DFT results

Task: estimate the optB88-vdW//rev-vdW-DF2 result for Ru(PhEt)(chd) adsorbed on Ru(0001) precovered with 7.5 O per nm² (1.59 nm² cell, PhEt: ethylbenzene, chd: 1,3-cyclohexadiene) (remark: the same calculation in rev-vdW-DF2 missed its lab check on clean surfaces).
Answer: adsorption energy E$_{ads}$ (negative = bound) -1.50 eV and ΔE$_{ads}$ relative to the clean surface (positive = weaker adsorption) 0.35 eV

Q: What does r2SCAN+rVV10 give for WS$_{2}$ (5 ML, layer sequence AbA BaB AbA BaB AbA) (sites lettered from the bottom, anions in capitals) (remark: not checked against measurements)?
A: The valence-band maximum (VBM) at Γ vs. vacuum above the slab is -5.334 eV, the VBM weight on layer 1 from the bottom is 6 %, the VBM weight on layer 2 from the bottom is 26 %, the VBM weight on layer 3 from the bottom is 37 %, the VBM weight on layer 4 from the bottom is 26 % and the VBM weight on layer 5 from the bottom is 6 %.

Q: What does HSE06 ΔSCF on r2SCAN+rVV10 geometries give for a surface N atom (bonded to H and Si, and to Hf of the adsorbate; accepting an H bond from N; 0.1 Å above the adsorbate-free surface's top heavy atom) beside the adsorbed product of the step N-H* + HfCp(NMe2)3 → N-Hf(NMe2)3* + CpH on β-Si$_{3}$N$_{4}$ (0001) with surface densities of 6.0 nm⁻² for NH$_{2}$ and 6.0 nm⁻² for NH (coverage 0.67 per nm²) (remark: its lab check passed, but had no case like this; the product may have lower forms)?
A: The binding energy E$_{b}$ of the nitrogen 1s level with respect to the vacuum level of the surface without adsorbates (calibrated to one measured line) is 400.29 eV and the nitrogen 1s core-electron binding energy shift (ΔCEBE) from the same level in the substrate is -0.15 eV.

Task: estimate the HSE06-D3(BJ)//r2SCAN+rVV10 with a ωB97M-V cluster correction result for the etch step (*Si)Si(OH)3 + HF(g) → *SiH + SiF(OH)3(g) (HF breaking the last Si-Si back bond) on Si(111) with a single hydrogen atom chemisorbed on each first-layer silicon atom (1.15 nm² cell) (remark: not checked against measurements).
Answer: E$_{ads}$ of the reactant (negative if bound) -0.51 eV, reaction energy ΔE$_{r}$ (free reactants → free products) -1.28 eV, reaction energy ΔE$_{r}$ (free reactants to adsorbed products, desorption excluded) -1.55 eV and E$_{des}$ of the gaseous product 0.27 eV

Task: estimate the HSE result for w-Al$_{0.67}$Sc$_{0.33}$N:Y with Y at 8.33% of cation sites (stress-free, one quasi-random Al28Sc16Y4N48 cell).
Answer: static relative permittivity ε$_{r}$ normal to c at constant strain 9.84 and clamped static relative permittivity along the c axis 13.78

Q: What does PBEsol (partly with r2SCAN force constants) + T-matrix and Boltzmann transport give for the Hf$_{Zn}$ defect in ZnInGaO$_{4}$ (R3m) (ordered model, charge +2, no free-carrier scattering, 1e20 defects/cm³, averaged over directions) (remark: the same calculation in r2SCAN missed its lab check on dopants that give free carriers; the defect's scattering is probably a little low; the real, disordered material conducts heat much less well)?
A: The LTC at 300 K with the defect modelled solely by changes in interatomic force constants is 21.1 W/mK.

Q: What does r²SCAN give for Al-decorated Σ11 (113)[1$\bar{1}$0] STGB of FCC Cu (1.18 solute atoms per nm²) (remark: this method missed its lab check)?
A: The lowest segregation energy E$_{seg}$,min with respect to the most stable solute site in bulk Cu (negative if bound) is -0.10 eV.

Q: What does harmonic transition-state theory on RPBE//rev-vdW-DF2 give for the reaction CH2CH* → CH2C* + H* on Mo(111)?
A: The log₁₀ of the forward rate constant k$_{f}$ (s⁻¹) at 200 °C is 10.0, the log₁₀ of the forward rate constant k$_{f}$ (s⁻¹) at 300 °C is 10.6, the log₁₀ of the forward rate constant k$_{f}$ (s⁻¹) at 400 °C is 11.0 and the log10 of the site-normalized backward rate constant in s⁻¹ at unit coverages, 300 °C is 5.9.

Task: estimate the transition-state theory on r2SCAN+rVV10 result for the reaction PH3(g) → PH2* + H* (dissociative adsorption) at the two atoms of one dimer (bare Si and bare Si) on clean Si$_{0.25}$Ge$_{0.75}$(001)-(2×1) surface (2.51 nm² cell) (remark: this method missed its lab check on barriers; one random arrangement of the alloy).
Answer: log10 of the surface reaction rate constant in s⁻¹, starting from the adsorbed state, at 300 °C 6.4, log10 of the surface reaction rate constant in s⁻¹, starting from the adsorbed state, at 400 °C 7.3 and log10 of the surface reaction rate constant in s⁻¹, starting from the adsorbed state, at 500 °C 8.0

Task: estimate the GGA-PBEsol result for Si at the coincidence interface of Ir(111) with Si-terminated 3C-SiC(111) (one solute atom per 0.77 nm², matched at 4:3 surface cells, rotated by 30°, SiC strained by 1.9% and 1.9%) (remark: not checked against measurements; an idealized interface, with no sites tried inside the SiC).
Answer: solute segregation energy to the lowest-energy site from a substitutional site in bulk Ir (negative if bound) -0.48 eV

Task: estimate the r2SCAN+rVV10 result for MeSO3H adsorbed on amorphous SiO2 with 4.1 Si-CH3 per nm² (coverage 0.69 per nm², intact) (remark: one small patch, and a learned potential made the glass).
Answer: E$_{def}$(surface) 0.10 eV, deformation energy of the adsorbate 0.09 eV, interaction energy between the distorted adsorbate and distorted surface -0.96 eV and nonlocal dispersion contribution to the adsorption energy -0.40 eV

Q: What does rev-vdW-DF2//r2SCAN+rVV10 give for the reaction SiH3Cl(g) → SiH3* + Cl* (dissociative adsorption; SiH3 goes to the Ge atom and Cl to the Si atom) at the two atoms of one dimer (bare Si and bare Ge) on 2×1-reconstructed Si(001), otherwise H-terminated (2.36 nm² cell) (remark: not checked against measurements)?
A: The reactant adsorption energy (negative if bound) is -0.42 eV and the reaction energy from separated reactants to product is -1.95 eV.

Q: What does rev-vdW-DF2//r2SCAN+rVV10 give for the removal of one surface atom as AlBr(g) on Al(110) + 8.9 Br/nm² (adsorbed on the bare surface) (0.90 nm² cell) (remark: not checked against measurements; a rebuilt layer, which a real surface needn't reach; an upper bound)?
A: The ΔE$_{rem}$ (minimum over sites found, any ligands supplied by the surface) is 1.84 eV.

Q: What does HSE06-D3(BJ)//r2SCAN+rVV10 give for the reaction C2H4(g) → C2H4* (addition to dangling bonds; one C atom bonds to the bare site) at a bare Si atom at a step's edge on otherwise H-terminated 4H-SiC(000$\bar{1}$) with bilayer steps (a neighbouring Si bears H, 2.62 nm² cell) (remark: not checked against measurements)?
A: The reaction energy from separated reactants to product is -1.09 eV.

Q: What does rev-vdW-DF2//r2SCAN+rVV10 give for the reaction C4H9S* + H2O → BuSH + OH* at a full inhibitor layer of butanethiol (bound by BuSH + OH* → C4H9S* + H2O; 3.1 per nm²) on amorphous Ta2O5 with 4.7 OH per nm² (1.27 nm² cell) (remark: r2SCAN+rVV10 missed its lab check on layers' densities and losses; one patch of a glass that a learned potential made; the slab has a lower form)?
A: The surface reaction barrier starting from the adsorbed state is 0.56 eV, the E$_{TS}$ relative to the separated reactants is -0.20 eV, the adsorbed-product state energy with respect to the isolated reactants is -0.64 eV, the net reaction energy with reactants and products at infinite separation is 0.10 eV and the gaseous product desorption energy is 0.74 eV.

Task: estimate the HSE06 (relaxed in HSE06) result for the fluorine-on-oxygen substitutional defect in amorphous indium-gallium-zinc oxide (In:Ga:Zn molar ratio of 10:1:1) (at an O site originally bonded to Ga at 1.84 Å, In at 2.04 Å, In at 2.14 Å, Fermi level at the conduction band minimum, against ½F2 and ½O2) (remark: a learned potential made the glass; not checked against measurements; one site in one model).
Answer: defect formation energy, q = +1 -0.98 eV